First-principles data

- Gd2Ni2Al [#71], element: H: r²SCAN+rVV10 mean binding energy of hydrogen atoms in the host's interstices 0.68 eV, volume increase of the H-filled structure relative to the unfilled host 15.3 %, number of H atoms inserted per formula unit 4